Calculated properties

- non-crystalline In-Ga oxide of metal composition In:Ga = 2:1, In atom (bonded to 5 O; to 6 O without the defect; 3.89 Å from the defect) at an O vacancy holding two H (charge +2; as one H on metal and a hydroxyl; the missing O was bonded to 2 In and 2 Ga; nearest metals Ga at 1.8 Å, Ga at 1.9 Å, In at 2.7 Å, In at 3.2 Å and Ga at 3.5 Å): HSE06 on r2SCAN geometries (remark: such values missed their lab check, which had only other elements; a learned potential made the glass; includes a lasting rearrangement of the glass) quadrupole coupling C_Q of ¹¹⁵In 158 MHz
- non-crystalline In-Zn oxide of metal composition In:Zn = 2:1, In atom (bonded to 5 O; 3.33 Å from the defect) at interstitial H (charge +1; as a hydroxyl; nearest metals Zn at 2.4 Å, In at 2.6 Å, In at 2.7 Å, In at 2.7 Å and Zn at 3.0 Å): LAK on r2SCAN geometries (remark: such values missed their lab check, which had only other elements; a learned potential made the glass; includes a lasting rearrangement of the glass) quadrupole coupling C_Q of ¹¹⁵In -204 MHz
- amorphous InGaZnO4 quenched at 270 K/ps, In atom (bonded to 5 O; to 4 O without the defect; 3.96 Å from the defect) at an O vacancy with one H 4.6 Å away (charge +1; as H on metal; the missing O was bonded to 1 In and 3 Zn; the metals nearest to the vacant site are Zn at 1.9 Å, Zn at 2.3 Å, In at 2.6 Å, Zn at 2.9 Å and Ga at 3.2 Å): r²SCAN (remark: such values missed their lab check, which had only other elements; a learned potential made the glass; includes a lasting rearrangement of the glass) quadrupole coupling C_Q of ¹¹⁵In -316 MHz, field-gradient asymmetry η 0.72
- non-crystalline In-Zn oxide of metal composition In:Zn = 1:1, In atom (bonded to 6 O; 3.81 Å from the defect) at an O vacancy with one H 4.2 Å away (charge +1; as H on metal; the missing O was bonded to 3 In and 1 Zn; the metals nearest to the vacant site are In at 2.0 Å, In at 2.3 Å, In at 2.5 Å, Zn at 2.6 Å and Zn at 2.6 Å): r²SCAN (remark: such values missed their lab check, which had only other elements; a learned potential made the glass) quadrupole coupling C_Q of ¹¹⁵In -94 MHz, field-gradient asymmetry η 0.33
- amorphous In-Ga-Zn oxide (In:Ga:Zn = 2:3:1), In atom (bonded to 6 O at 2.12 to 2.36 Å), defect-free, quenched sample 3: r2SCAN with semicore states (remark: such values missed their lab check, which had only other elements; a learned potential made the glass) quadrupole coupling C_Q of ¹¹⁵In 236 MHz
- amorphous phase of In-Ga-Zn-O with 3:1:1 cation stoichiometry, In atom (bonded to 6 O at 2.10 to 2.31 Å), melt-quench model no. 8, without defects: LAK on r2SCAN geometries (remark: such values missed their lab check, which had only other elements; a learned potential made the glass) quadrupole coupling C_Q of ¹¹⁵In -239 MHz
- amorphous phase of In-Ga-Zn-O with 3:1:2 cation stoichiometry, In atom (bonded to 6 O; 2.64 Å from the defect) at interstitial H (charge +1; as a hydroxyl; nearest metals In at 2.5 Å, Ga at 2.5 Å, In at 2.6 Å, In at 2.7 Å and Zn at 2.8 Å): r²SCAN (remark: such values missed their lab check, which had only other elements; a learned potential made the glass) quadrupole coupling C_Q of ¹¹⁵In -299 MHz, field-gradient asymmetry η 0.44
- non-crystalline In-Zn oxide of metal composition In:Zn = 1:2, In atom (bonded to 5 O at 2.08 to 2.18 Å), melt-quench model no. 6, without defects: LAK on r2SCAN geometries (remark: such values missed their lab check, which had only other elements; a learned potential made the glass) quadrupole coupling C_Q of ¹¹⁵In 152 MHz
- amorphous In2O3 (a-In2O3), In atom (bonded to 5 O; 2.48 Å from the defect) at an O vacancy holding one H (charge +1; as H on metal; the missing O was bonded to 4 In; nearest metals In at 2.1 Å, In at 2.1 Å, In at 2.4 Å, In at 2.5 Å and In at 3.5 Å): HSE06 on r2SCAN geometries (remark: such values missed their lab check, which had only other elements; a learned potential made the glass; the sign means little, as η is near 1) quadrupole coupling C_Q of ¹¹⁵In -175 MHz
- amorphous phase of In-Ga-Zn-O with 2:1:3 cation stoichiometry, In atom (bonded to 6 O at 2.14 to 2.27 Å), melt-quench model no. 4, without defects: r2SCAN with semicore states (remark: such values missed their lab check, which had only other elements; a learned potential made the glass) quadrupole coupling C_Q of ¹¹⁵In -112 MHz
- non-crystalline In-Zn oxide of metal composition In:Zn = 5:1, In atom (bonded to 6 O; 3.90 Å from the defect) at interstitial H (charge -1; as H on metal; nearest metals In at 1.7 Å, In at 2.5 Å, In at 3.1 Å, In at 3.3 Å and In at 3.4 Å): HSE06 on r2SCAN geometries (remark: such values missed their lab check, which had only other elements; a learned potential made the glass; usually not the lowest form at this charge; includes a lasting rearrangement of the glass) quadrupole coupling C_Q of ¹¹⁵In -315 MHz
- non-crystalline In-Ga oxide of metal composition In:Ga = 3:1, In atom (bonded to 5 O; to 6 O without the defect; 2.92 Å from the defect) at two interstitial H from a split H2 (charge 0; as one H on metal and a hydroxyl; the metals nearest to either H are In at 1.9 Å, In at 2.4 Å, Ga at 2.4 Å, In at 2.5 Å and In at 2.9 Å): r²SCAN (remark: such values missed their lab check, which had only other elements; a learned potential made the glass) quadrupole coupling C_Q of ¹¹⁵In 229 MHz, field-gradient asymmetry η 0.68
- amorphous phase of In-Ga-Zn-O with 1:2:1 cation stoichiometry, In atom (bonded to 4 O; to 5 O without the defect; 2.91 Å from the defect) at an O vacancy holding one H (charge +1; as H on metal; the missing O was bonded to 1 In, 1 Ga and 1 Zn; nearest metals Zn at 2.0 Å, Ga at 2.0 Å, In at 2.9 Å, Ga at 3.1 Å and Ga at 3.2 Å): LAK on r2SCAN geometries (remark: such values missed their lab check, which had only other elements; a learned potential made the glass; the sign means little, as η is near 1) quadrupole coupling C_Q of ¹¹⁵In -181 MHz
- non-crystalline In-Ga oxide of metal composition In:Ga = 1:1, In atom (bonded to 4 O; 3.31 Å from the defect) at an O vacancy with one H 3.4 Å away (charge -1; as H on metal; the missing O was bonded to 3 In and 1 Ga; the metals nearest to the vacant site are In at 1.5 Å, In at 2.0 Å, Ga at 2.2 Å, In at 3.3 Å and Ga at 3.6 Å): LAK on r2SCAN geometries (remark: such values missed their lab check, which had only other elements; a learned potential made the glass; metals trap two of the electrons, and in HSE06 such forms are almost never as stable as charge +1) quadrupole coupling C_Q of ¹¹⁵In 410 MHz
- amorphous phase of In-Ga-Zn-O with 3:2:1 cation stoichiometry, In atom (bonded to 5 O; 2.48 Å from the defect) at an O vacancy (charge 0; the missing O was bonded to 1 In, 1 Ga and 1 Zn; nearest metals Zn at 1.5 Å, Ga at 1.7 Å, In at 2.5 Å, In at 3.1 Å and Ga at 3.4 Å): LAK on r2SCAN geometries (remark: such values missed their lab check, which had only other elements; a learned potential made the glass) quadrupole coupling C_Q of ¹¹⁵In 201 MHz